Relaxed structures from a DFT study of ZrCp(NMe2)3 adsorbed on fluorinated α-Al2O3(0001), with 15.3 bridging F per nm²

They can include metastable forms and reference structures, such as a clean host or a free molecule. Learned potentials proposed many of the starting structures, and made any amorphous part.

A slab (Al42C11F42H23N3O42Zr), relaxed in r2SCAN+rVV10 with the first 28 atoms held:
164
Lattice="12.5758 0 0 -6.2879 10.891 0 0 0 30" pbc="T T F"
F 10.91 0.639 5
F 1.387 1.123 5.001
F 3.873 1.349 5.001
F 6.419 2.195 5.001
F 9.472 2.679 5
F -0.618 2.905 5
F 1.928 3.751 5
F 4.981 4.235 5
F 7.466 4.461 5
F -2.563 5.307 5
F 0.489 5.791 5
F 2.975 6.017 5
F 5.521 6.863 5
F -4.002 7.347 5
F -1.516 7.573 5
F 1.03 8.419 5.001
F 4.082 8.903 5
F 6.568 9.129 5
F -3.462 9.975 5
F -0.409 10.459 5
F 2.077 10.684 5
Al 5.391 1.038 5.824
Al 0.899 2.593 5.824
Al 8.984 4.149 5.824
Al 4.492 5.705 5.824
Al 0.001 7.261 5.824
Al -4.49 8.817 5.824
Al 3.594 10.373 5.824
Al 2.696 0.519 6.153
Al 10.78 2.075 6.152
Al 6.289 3.631 6.153
Al 1.797 5.186 6.152
Al -2.693 6.742 6.152
Al 5.39 8.298 6.152
Al 0.899 9.854 6.153
O 4.281 0.076 7.066
O 6.779 0.556 7.066
O 9.605 0.924 7.066
O -0.212 1.632 7.066
O 2.287 2.112 7.066
O 5.114 2.48 7.066
O 7.873 3.188 7.066
O 10.371 3.668 7.066
O 0.622 4.036 7.066
O 3.382 4.744 7.066
O 5.88 5.224 7.065
O 8.707 5.591 7.065
O -1.11 6.3 7.066
O 1.389 6.78 7.066
O 4.215 7.147 7.066
O 6.975 7.856 7.065
O -3.102 8.336 7.066
O -0.276 8.703 7.066
O 2.483 9.412 7.066
O 4.982 9.892 7.065
O -4.767 10.259 7.066
Al 0.001 0 7.88
Al 8.085 1.556 7.881
Al 3.594 3.112 7.881
Al -0.897 4.668 7.881
Al 7.187 6.224 7.879
Al 2.696 7.779 7.883
Al -1.795 9.335 7.882
Al 5.391 1.037 8.426
Al 0.9 2.594 8.426
Al 8.984 4.149 8.426
Al 4.492 5.705 8.425
Al 0.002 7.261 8.427
Al -4.489 8.817 8.425
Al 3.593 10.373 8.425
O 8.362 0.113 9.242
O 11.188 0.482 9.242
O 1.113 0.962 9.24
O 3.872 1.669 9.241
O 6.698 2.038 9.242
O 9.197 2.516 9.242
O -0.621 3.224 9.241
O 2.207 3.595 9.242
O 4.707 4.074 9.242
O 7.464 4.78 9.242
O -2.285 5.15 9.242
O 0.215 5.628 9.242
O 2.972 6.336 9.242
O 5.801 6.705 9.239
O 8.3 7.184 9.241
O -1.518 7.892 9.242
O 1.308 8.262 9.243
O 3.807 8.741 9.24
O 6.566 9.448 9.24
O -3.183 9.818 9.242
O -0.683 10.296 9.243
Al 2.698 0.52 10.161
Al 10.78 2.075 10.16
Al 6.289 3.631 10.164
Al 1.798 5.187 10.165
Al -2.693 6.742 10.163
Al 5.39 8.297 10.153
Al 0.9 9.854 10.165
Al 0.002 0.002 10.476
Al 8.085 1.556 10.477
Al 3.596 3.114 10.476
Al -0.897 4.668 10.477
Al 7.189 6.222 10.474
Al 2.696 7.779 10.481
Al -1.795 9.335 10.478
F 7.058 0.401 11.313
F 9.601 1.241 11.313
F -0.486 1.47 11.307
F 2.568 1.957 11.307
F 5.11 2.799 11.311
F 7.601 3.025 11.312
F -1.93 3.514 11.307
F 0.617 4.351 11.311
F 3.109 4.58 11.311
F 6.159 5.07 11.311
F 8.702 5.911 11.312
F -1.384 6.136 11.311
F 1.666 6.624 11.311
F 4.216 7.461 11.3
F 6.702 7.692 11.308
F -2.827 8.18 11.308
F -0.28 9.022 11.312
F 2.213 9.251 11.31
F 5.264 9.733 11.308
F -4.771 10.581 11.308
F -2.281 10.804 11.311
H 0.999 2.136 13.393
H -5.026 9.118 13.374
H 3.892 10.209 13.415
H 5.438 8.01 13.519
H 11.19 2.341 13.605
H -3.328 9.435 13.723
H -4.022 7.849 14.097
C -4.232 8.931 14.1
C 4.89 8.443 14.34
C 4.071 9.595 14.285
C 1.063 1.814 14.442
H 1.914 1.138 14.544
C 11.281 2.046 14.66
N -0.164 1.166 14.873
H 10.347 1.57 14.96
H 1.271 2.715 15.041
H -1.192 2.975 15.243
N -4.592 9.422 15.411
C 3.543 9.813 15.579
C 4.866 7.95 15.667
Zr 6.108 10.202 15.783
H 2.879 10.614 15.87
H 5.398 7.082 16.027
H -2.595 9.692 16.037
C 4.034 8.798 16.432
C -3.523 9.196 16.36
H -3.291 8.124 16.468
H -3.791 9.59 17.341
H 3.812 8.694 17.483
H -0.024 1.908 17.581
N 6.293 10.715 17.767
H 6.351 8.686 18.325
C -0.021 1.143 18.358
C 6.31 9.681 18.779
H 0.858 1.311 18.999
H 11.665 1.29 18.991
H 5.419 9.717 19.427
H -5.385 9.775 19.431

A slab (Al42C11F42H23N3O42Zr), relaxed in r2SCAN+rVV10 with the first 28 atoms held:
164
Lattice="12.5758 0 0 -6.2879 10.891 0 0 0 30" pbc="T T F"
F 10.91 0.639 5
F 1.387 1.123 5.001
F 3.873 1.349 5.001
F 6.419 2.195 5.001
F 9.472 2.679 5
F -0.618 2.905 5
F 1.928 3.751 5
F 4.981 4.235 5
F 7.466 4.461 5
F -2.563 5.307 5
F 0.489 5.791 5
F 2.975 6.017 5
F 5.521 6.863 5
F -4.002 7.347 5
F -1.516 7.573 5
F 1.03 8.419 5.001
F 4.082 8.903 5
F 6.568 9.129 5
F -3.462 9.975 5
F -0.409 10.459 5
F 2.077 10.684 5
Al 5.391 1.038 5.824
Al 0.899 2.593 5.824
Al 8.984 4.149 5.824
Al 4.492 5.705 5.824
Al 0.001 7.261 5.824
Al -4.49 8.817 5.824
Al 3.594 10.373 5.824
Al 2.696 0.519 6.153
Al 10.78 2.074 6.152
Al 6.289 3.631 6.152
Al 1.797 5.186 6.152
Al -2.694 6.742 6.151
Al 5.391 8.299 6.152
Al 0.899 9.854 6.152
O 4.28 0.076 7.066
O 6.779 0.556 7.065
O 9.605 0.924 7.066
O -0.212 1.632 7.066
O 2.287 2.112 7.066
O 5.113 2.48 7.066
O 7.873 3.188 7.065
O 10.372 3.668 7.066
O 0.622 4.035 7.066
O 3.382 4.744 7.066
O 5.88 5.224 7.066
O 8.707 5.591 7.065
O -1.109 6.299 7.065
O 1.389 6.779 7.066
O 4.215 7.147 7.066
O 6.974 7.856 7.065
O -3.103 8.335 7.065
O -0.276 8.703 7.065
O 2.484 9.411 7.066
O 4.982 9.891 7.066
O -4.768 10.259 7.066
Al 0.001 0 7.882
Al 8.085 1.556 7.881
Al 3.594 3.112 7.881
Al -0.897 4.667 7.882
Al 7.188 6.223 7.879
Al 2.696 7.78 7.881
Al -1.795 9.335 7.879
Al 5.39 1.037 8.425
Al 0.899 2.593 8.427
Al 8.984 4.147 8.425
Al 4.492 5.705 8.425
Al 0.003 7.26 8.425
Al -4.491 8.818 8.425
Al 3.594 10.372 8.426
O 8.362 0.111 9.242
O 11.189 0.482 9.243
O 1.113 0.961 9.242
O 3.871 1.668 9.243
O 6.697 2.037 9.24
O 9.197 2.516 9.242
O -0.621 3.224 9.243
O 2.206 3.594 9.243
O 4.706 4.073 9.241
O 7.465 4.78 9.239
O -2.285 5.15 9.241
O 0.214 5.629 9.243
O 2.972 6.335 9.242
O 5.799 6.706 9.242
O 8.298 7.184 9.239
O -1.518 7.892 9.237
O 1.308 8.261 9.242
O 3.808 8.74 9.242
O 6.565 9.447 9.243
O -3.183 9.819 9.24
O -0.683 10.296 9.241
Al 2.696 0.518 10.164
Al 10.78 2.075 10.167
Al 6.289 3.628 10.156
Al 1.797 5.186 10.164
Al -2.692 6.742 10.153
Al 5.391 8.298 10.163
Al 0.9 9.853 10.164
Al 0 0 10.479
Al 8.087 1.553 10.476
Al 3.594 3.111 10.478
Al -0.898 4.666 10.479
Al 7.187 6.225 10.474
Al 2.695 7.779 10.477
Al -1.794 9.337 10.473
F 7.055 0.4 11.31
F 9.6 1.24 11.311
F -0.484 1.469 11.311
F 2.566 1.956 11.312
F 5.11 2.8 11.311
F 7.598 3.022 11.306
F -1.93 3.514 11.31
F 0.617 4.354 11.312
F 3.109 4.58 11.312
F 6.166 5.064 11.306
F 8.703 5.912 11.308
F -1.385 6.138 11.31
F 1.667 6.624 11.312
F 4.211 7.463 11.309
F 6.701 7.69 11.313
F -2.826 8.178 11.296
F -0.282 9.019 11.31
F 2.21 9.247 11.311
F 5.26 9.734 11.312
F -4.772 10.576 11.31
F -2.282 10.802 11.312
H 7.881 4.412 13.293
H 4.748 5.686 13.323
H -4.104 7.874 13.469
H -2.477 5.858 13.74
H 5.013 8.006 13.894
H -4.197 9.585 13.888
H -2.642 8.734 13.985
H 5.584 4.428 14.248
C 8.414 4.483 14.227
C -3.726 8.628 14.166
C 5.07 5.386 14.33
C -2.994 5.24 14.461
H 4.155 5.228 14.923
N 5.917 6.39 14.934
C 5.243 7.682 14.921
C 8.055 3.843 15.437
H 5.864 8.453 15.384
H 4.29 7.641 15.47
N -4.026 8.263 15.53
H 7.202 3.198 15.589
C -2.631 5.07 15.82
Zr 7.758 6.382 15.87
H -1.78 5.526 16.307
H -4.081 10.244 16.256
C 9.005 4.201 16.42
H -2.508 9.45 16.415
C -3.596 9.276 16.463
H 9.002 3.88 17.45
H -3.85 8.989 17.485
H 5.184 6.519 17.674
N 7.271 6.509 17.865
H -3.278 6.479 18.429
C 5.949 6.486 18.452
C 8.3 6.459 18.879
H 5.785 5.577 19.051
H 5.793 7.345 19.121
H 8.23 5.55 19.497
H 8.237 7.321 19.56
